Calculated properties

Compound; Symmetry; Case; Functional; Computed bandgap energy [eV]
SmZn2Ge2; I4/mmm; lattice parameters set to SmAg2Ge2 values; DFT-r2SCAN; 0.00